Computed values

RuPSe in P2_1/c
functional: DFT (r2SCAN)
formation energy per atom: -0.70 eV atom⁻¹

NaAuPb in F-43m
functional: DFT (r2SCAN)
formation energy per atom: -0.23 eV atom⁻¹